Mg3TiNi4 (P4/mmm), (110) surface, 6.3 Å film
functional: DFT-PBEsol
density of states within about 0.2 eV of the Fermi level: 0.690 states/eV per atom

V2O3 (C2/m), (100) surface, 9.9 Å film
functional: HSEsol
density of states within about 0.2 eV of the Fermi level: 0.191 states/eV per atom

Nb5Ga3(101) surface (I4/mcm, no. 140), 4.5 Å slab
functional: r2SCAN+SOC
density of states within about 0.2 eV of the Fermi level: 0.772 states/eV per atom

Zr2TiSnTe8 (P2/m, no. 10), nanosheet, 2 monolayers
functional: DFT (LDA)
density of states within about 0.2 eV of the Fermi level: 0.331 states/eV per atom

Zr2TaC2N (P3m1, no. 156)
functional: r2SCAN+SOC
density of states within about 0.2 eV of the Fermi level: 0.276 states/eV per atom

VZnGa2(100) surface (I-4m2, no. 119), 5.4 Å slab
functional: DFT-HSE06
density of states within about 0.2 eV of the Fermi level: 0.401 states/eV per atom
spin polarisation near the Fermi level: -7.97 %
largest spin moment on one atom: 2.465 μB

Ca5Au4Ge (P4/mmm), (101) surface, 10.4 Å film
functional: DFT-PBEsol
density of states within about 0.2 eV of the Fermi level: 0.566 states/eV per atom

BaAuZn2Si(100) surface (I4mm, no. 107), 8.8 Å slab
functional: DFT-PBEsol
density of states within about 0.2 eV of the Fermi level: 0.459 states/eV per atom

LaNiSb(11-20) surface (P63/mmc, no. 194), 10.9 Å slab
functional: DFT (LDA)
density of states within about 0.2 eV of the Fermi level: 0.306 states/eV per atom

EuPdGe3 (I4mm, no. 107)
functional: DFT-HSE06
remark: doubtful
density of states within about 0.2 eV of the Fermi level: 0.304 states/eV per atom
spin polarisation near the Fermi level: -1.98 %

BaGa (I4/mmm), (100) surface, 11.0 Å film
functional: v2-sregTM
remark: doubtful
density of states within about 0.2 eV of the Fermi level: 0.982 states/eV per atom

Pt5Cu4(100) surface (I4/mmm, no. 139), 16.1 Å slab
functional: DFT-HSE06
density of states within about 0.2 eV of the Fermi level: 0.449 states/eV per atom